Computed values

When Ti3RuO8 in Immm, #71 is calculated with hybrid DFT (HSE06), the hole density of states mass is 3.2 m_e and the effective density of valence states at 300 K is 1.4e+20 per cm³.

We ran r2SCAN+rVV10 on GaPoBr in Pnnm and found that its hole density of states mass is 0.58 m_e, its effective density of valence states at 300 K is 1.1e+19 per cm³ and its distance to the next valence band is 0.00 eV.

We ran r2SCAN+rVV10 on AuAlS2 in Pccm, #49 and found that its hole density of states mass is 0.65 m_e, its effective density of valence states at 300 K is 1.3e+19 per cm³ and its distance to the next valence band is 2.10 eV.

When Pb2WF8 in P-1 is calculated with r2SCAN+U+rVV10, the hole density of states mass is 21 m_e, the effective density of valence states at 300 K is 2.4e+21 per cm³ and the distance to the next valence band of its spin is 0.04 eV.

We ran r2SCAN+rVV10 on NH4V3O8 in P21/m, #11 and found that its hole density of states mass is 8.8 m_e, its effective density of valence states at 300 K is 6.6e+20 per cm³ and its distance to the next valence band is 0.00 eV.

When C28H24Co2N6O12 in P-1, #2 is calculated with r2SCAN+rVV10, the hole density of states mass is 11 m_e, the effective density of valence states at 300 K is 9.3e+20 per cm³ and the distance to the next valence band of its spin is 0.09 eV.

We ran r2SCAN+rVV10 on C26H22Bi2Br6S4 in P-1, #2 and found that its hole density of states mass is 9.2 m_e, its effective density of valence states at 300 K is 7e+20 per cm³ and its distance to the next valence band is 0.35 eV.

We ran r2SCAN+rVV10 on lead sulfide in Pnma, #62 and found that its hole density of states mass is 0.73 m_e, its effective density of valence states at 300 K is 1.6e+19 per cm³ and its distance to the next valence band is 0.12 eV.

We ran r2SCAN+rVV10 on Tl(H2)(SeH) in P21/c, #14 and found that its hole density of states mass is 3.1 m_e, its effective density of valence states at 300 K is 1.3e+20 per cm³ and its distance to the next valence band is 0.30 eV.

We ran r2SCAN+U+rVV10 on HgFeBrF4 in C2/m, #12 and found that its hole density of states mass is 9.4 m_e, its effective density of valence states at 300 K is 7.3e+20 per cm³ and its distance to the next valence band of its spin is 0.44 eV.

We ran DFT (r2SCAN) on Pd2OF2 in P1, #1 and found that its hole density of states mass is 6.5 m_e, its effective density of valence states at 300 K is 4.2e+20 per cm³ and its distance to the next valence band is 0.23 eV.

When CH5ClNO3PZn in P21/c is calculated with r2SCAN+rVV10, the hole density of states mass is 13 m_e, the effective density of valence states at 300 K is 1.1e+21 per cm³ and the distance to the next valence band is 0.00 eV.

We ran r2SCAN+rVV10 on CdSb2Se4 in C2/m, #12 and found that its hole density of states mass is 1.0 m_e, its effective density of valence states at 300 K is 2.5e+19 per cm³ and its distance to the next valence band is 0.27 eV.

When VSe2 in Cmce is calculated with r2SCAN+rVV10, the hole density of states mass is 1.8 m_e, the effective density of valence states at 300 K is 6.2e+19 per cm³ and the distance to the next valence band of its spin is 0.00 eV.

We ran r2SCAN+rVV10 on PbSnS2 in Pmc21, #26 and found that its hole density of states mass is 0.66 m_e, its effective density of valence states at 300 K is 1.4e+19 per cm³ and its distance to the next valence band is 0.19 eV.

When TlAgHg2Cl8 in P-1 is calculated with r2SCAN+rVV10, the hole density of states mass is 3.8 m_e, the effective density of valence states at 300 K is 1.9e+20 per cm³ and the distance to the next valence band is 0.34 eV.

We ran r2SCAN+rVV10 on ZnC4N4H2S6 in Pbcn and found that its hole density of states mass is 12 m_e, its effective density of valence states at 300 K is 1e+21 per cm³ and its distance to the next valence band is 0.00 eV.

We ran r2SCAN+rVV10 on In3ZrF7 in P1, #1 and found that its hole density of states mass is 1.3 m_e, its effective density of valence states at 300 K is 3.9e+19 per cm³ and its distance to the next valence band is 0.77 eV.

When HfS2I2 in C2/m, #12 is calculated with r2SCAN+rVV10, the hole density of states mass is 5.4 m_e, the effective density of valence states at 300 K is 3.2e+20 per cm³ and the distance to the next valence band is 0.07 eV.

When iodine pentoxide in P21/c, #14 is calculated with DFT (r2SCAN), the hole density of states mass is 8.1 m_e, the effective density of valence states at 300 K is 5.8e+20 per cm³ and the distance to the next valence band is 0.00 eV.

We ran r2SCAN+rVV10 on SnTe in Pnma and found that its hole density of states mass is 0.49 m_e, its effective density of valence states at 300 K is 8.7e+18 per cm³ and its distance to the next valence band is 0.26 eV.

We ran r2SCAN+rVV10 on GaGeCl in Cmcm, #63 and found that its hole density of states mass is 0.77 m_e, its effective density of valence states at 300 K is 1.7e+19 per cm³ and its distance to the next valence band is 1.04 eV.

We ran r2SCAN+rVV10 on Cu3(SeO3)2Br2 in C2/m, #12 and found that its hole density of states mass is 7.7 m_e, its effective density of valence states at 300 K is 5.4e+20 per cm³ and its distance to the next valence band of its spin is 0.00 eV.

We ran r2SCAN+rVV10 on tin(II) metaphosphate in P21/c, #14 and found that its hole density of states mass is 7.0 m_e, its effective density of valence states at 300 K is 4.6e+20 per cm³ and its distance to the next valence band is 0.00 eV.

We ran r2SCAN+rVV10 on Bi3B5O12 in Pnma and found that its hole density of states mass is 3.8 m_e, its effective density of valence states at 300 K is 1.9e+20 per cm³ and its distance to the next valence band is 0.00 eV.

When LaVSe4 in P-1, #2 is calculated with r2SCAN+rVV10, the hole density of states mass is 2.2 m_e, the effective density of valence states at 300 K is 7.9e+19 per cm³ and the distance to the next valence band is 0.12 eV.

We ran DFT (r2SCAN) on MnSbS2Cl in C2/m, #12 and found that its hole density of states mass is 2.2 m_e, its effective density of valence states at 300 K is 8.3e+19 per cm³ and its distance to the next valence band of its spin is 0.17 eV.

We ran r2SCAN+rVV10 on LiSbAt4 in C2/m, #12 and found that its hole density of states mass is 1.4 m_e, its effective density of valence states at 300 K is 4.2e+19 per cm³ and its distance to the next valence band is 0.10 eV.

We ran r2SCAN+rVV10 on ZrSeSI2 in P-1 and found that its hole density of states mass is 2.1 m_e, its effective density of valence states at 300 K is 7.9e+19 per cm³ and its distance to the next valence band is 0.27 eV.

When Bi2ZnO4 in C2/m is calculated with DFT (r2SCAN), the hole density of states mass is 1.1 m_e, the effective density of valence states at 300 K is 2.9e+19 per cm³ and the distance to the next valence band is 0.58 eV.

We ran r2SCAN+rVV10 on GdDySe2I2 in Pmm2 and found that its hole density of states mass is 1.6 m_e, its effective density of valence states at 300 K is 5.2e+19 per cm³ and its distance to the next valence band of its spin is 0.00 eV.

When SnGe3Se4 in Pmn21, #31 is calculated with r2SCAN+rVV10, the hole density of states mass is 0.96 m_e, the effective density of valence states at 300 K is 2.4e+19 per cm³ and the distance to the next valence band is 0.45 eV.